Simulation summary

With r2SCAN ΔSCF on r2SCAN+rVV10 geometries, we obtain for a surface O atom (bonded to Si; accepting an H bond from N, accepting 2 H bonds from O; level with the adsorbate-free surface's top heavy atom) beside reacted N,N'-diisopropyl-N'',N''-dimethylguanidine (turned into C9H22N3 (with H from the slab, with no bond to the surface)) on hydroxylated α-cristobalite SiO2(101) (single silanols, 4.9 OH/nm²) (coverage 0.61 per nm²) (remark: its lab check passed, but had no case like this; other products may be lower) a core-level O 1s binding energy (from the vacuum level of the adsorbate-free surface, calibrated to one measured line) of 535.41 eV, a core-level O 1s binding-energy shift (relative to the substrate's own line) of -2.56 eV, an initial-state part of the O 1s shift (relative to the substrate's own line) of -1.86 eV and a final-state (screening) part of the O 1s shift (relative to the substrate's own line) of -0.70 eV.